First-principles data

crystal, space group, system, method, remark, result
OsSi, "Pm-3m, no. 221", "osmium atoms randomly occupying silicon lattice sites, 6.1 per 100 lattice sites, or 12% of the Si sites, begun with parallel moments", LDA on PBEsol geometries, relaxed without spin, magnetic moment magnitude averaged over atoms 0.00 μ_B; maximum absolute atomic magnetic moment 0.49 μ_B
wurtzite BeO, -, "point defect H_i, net spin 1 μB at charge 0 and 0 μB at charge -1", HSE, "one charge is never the lowest (negative U); such barriers missed their lab check, and real ones can be far lower", "classical electron-capture energy barrier from the crossing of the configuration-coordinate curves, initial charge 0 0.71 eV; Marcus activation energy for electron capture by the defect in charge state 0 0.55 eV; Eb,p (classical, CC diagram, q = -1 before capture) 0.93 eV; Marcus hole-capture barrier, q = -1 0.53 eV"
wurtzite AlN, P63mc, "Hf on Al's site, charge 0, spin 1/2, about Cs symmetry, nucleus: Al with 4 N at 1.87 to 1.90 Å, 5.27 Å from the atom with the most spin", HSE, -, e²qQ/h of ²⁷Al 2.19 MHz; asymmetry of the EFG tensor 0.10; Voronoi spin population of the atom 0.007 electrons; atomic s spin population ρs (PAW sphere) 0.002 electrons; l = 1 component of the spin population in the atom's PAW sphere 0.002 electrons; d-projected spin magnetization within the atom's PAW sphere 0.001 electrons
a-GaZnO (Ga:Zn = 1:2), -, "O atom (neighbours Zn at 1.95 Å (which has 4 O), Zn at 1.98 Å (3 O), Ga at 2.00 Å (4 O), Zn at 2.10 Å (4 O); 2.28 Å from the defect) at an O vacancy (charge 0; the missing O was bonded to 2 Ga and 2 Zn; nearest metals Ga at 1.5 Å, Zn at 1.5 Å, Ga at 1.9 Å, Zn at 2.9 Å and Ga at 3.5 Å), 1 eV broadening, energy scale calibrated to ZnO's measured peak", LAK with a full core hole on r²SCAN geometries, not checked against measurements; a learned potential made the glass, "maximum cross-section σ_max of the 1st of 4 O K-edge absorption peaks 0.66 Mb; O K-edge absorption cross section at the 2nd of 4 peaks 1.01 Mb; O K-edge XAS peak height (absolute cross section, 3rd of 4 peaks) 0.56 Mb; maximum cross-section of the 4th of 4 peaks in the O K-edge absorption spectrum 0.48 Mb"
low-cristobalite SiO2 (101) facet terminated by single silanols at 4.9/nm², -, "Ni atom (in C5H5Ni; bonded to 5 C, and to O of the surface) of the adsorbed product of the step O-H* + NiCp2 → O-Ni(C5H5)* + CpH, coverage 0.61 per nm²", r²SCAN+rVV10, the product may have lower forms, shortest Ni–C bond length 2.09 angstrom; distance from Ni to its farthest bonded C neighbor 2.13 angstrom; Ni–O bond length to the surface 1.81 angstrom; perpendicular height above the outermost heavy atom of the adsorbate-free substrate 1.3 angstrom
a-InZnO (In:Zn = 1:2), -, "O atom (bonded to 4 Zn; 3.34 Å from the defect) at an O vacancy with one H 4.2 Å away (charge -1; as H on metal; the missing O was bonded to 2 In and 2 Zn; the metals nearest to the vacant site are In at 1.6 Å, Zn at 2.0 Å, Zn at 2.5 Å, In at 3.1 Å and Zn at 3.3 Å)", LAK on r²SCAN geometries, "such values missed their lab check; a learned potential made the glass; it may ionize in a larger cell; metals trap two of the electrons, and in HSE06 such forms are almost never as stable as charge +1", electric quadrupole coupling constant C_Q of the O-17 nucleus -3.41 MHz
"Ru(0001), with a quarter layer of O in hcp hollows (2×2)", -, "recoil ejection of Ru from the surface, kick along the outward normal to the Ru atom, which has 9 Ru-Ru bonds to the surface and lies 1.23 Å below the highest atom, 1.01 nm² cell at 0 K, one trajectory after a recoil of 8.108 eV", r²SCAN molecular dynamics, -, sphere-integrated magnetic moment on the Ru after 14.69 fs 1.84 μ_B; sphere-integrated magnetic moment on the Ru after 27.32 fs 2.35 μ_B; sphere-integrated magnetic moment on the Ru after 43.9 fs 2.65 μ_B; sphere-integrated magnetic moment on the Ru after 61.88 fs 2.78 μ_B; sphere-integrated magnetic moment on the Ru after 82.88 fs 2.93 μ_B; sphere-integrated magnetic moment on the Ru after 109.87 fs 3.07 μ_B
bare Re(0001), -, "ordered monolayer of the carboxylic acid C13H26O2 (R-COOH → RCOO* + ½ H2, R = dodecyl), 4.36 molecules per nm², 2 per cell", rev-vdW-DF2, this kind of calculation missed its lab check; such tilts were far too large, average tail tilt angle from the surface normal 41.5 °
gas-phase dissociation LaCl2(OEt) → LaCl(OEt) + Cl, -, -, CCSD(T)//ωB97X-D3(BJ), not checked against measurements, "bond strength (BDE, 0 K) 5.26 eV"
"NH2/H-terminated Si(100)-(2×1) (one of each per dimer, all NH2 on the same side of the dimer row)", -, "In atom (in C2H6In; bonded to 2 C, and to 2 N of the surface) of the adsorbed product of the step N-H* + InMe3 → N-InMe2* + CH4, coverage 0.85 per nm²", PBEsol ΔSCF on r²SCAN+rVV10 geometries, not checked against measurements; the product may have lower forms, XPS chemical shift of In 3d5/2 referenced to In bound to 3 C in gaseous In(CH3)3 -2.12 eV
monoclinic ZrO2, "P21/c, no. 14", "(Nb_Zr + La_Zr) complex, charge +1, spin 1/2, about C1 symmetry, nucleus: O with 1 O at 2.10 Å and 4 Zr at 2.21 to 2.51 Å, with the most spin", r²SCAN on HSE06 geometries, "a lower, rearranged state exists; in a test radical the isotropic part was over 25% off the all-electron value", ¹⁷O hyperfine coupling (Axx + Ayy + Azz)/3 -93.8 MHz; anisotropic part b of the ¹⁷O hyperfine interaction (A∥ = a_iso + 2b) -73.7 MHz
single Hf atom adsorbed on monolayer 1T-SnS2, -, -, transition-state theory on HSE06//r²SCAN+rVV10, "the same calculation in r2SCAN+rVV10 missed its lab check on barriers; the program warned about an electronic state; may depend on the cell and k-mesh; the prefactor is assumed, and may be tenfold off", per-path rate constant for hopping in the lowest-barrier direction at 25 °C 210000 s⁻¹; per-path rate constant for hopping in the lowest-barrier direction at 100 °C 8.3e+06 s⁻¹; per-path rate constant for hopping in the lowest-barrier direction at 250 °C 6e+08 s⁻¹; per-path rate constant for hopping in the lowest-barrier direction at 400 °C 6.9e+09 s⁻¹